With DFT-PBE, we obtain for Ag2CO3 (silver carbonate) (C2/m) a mass density of 5.443 g/cm^3, an average nearest-neighbor distance of 1.699 Å, an a-axis lattice constant of 9.270 Å, a b lattice parameter of 5.173 Å, a lattice constant c of 7.370 Å and a β (conventional cell) of 107.8 degrees. Measurements on Ag2CO3 (P21/m) find a density of 6077 kg/m³, or 6.077 g/cm³ (298 K). With DFT-PBE, we obtain for Sc2AlGaSb4 (P3m1) a calculated E_g of 0.67 eV.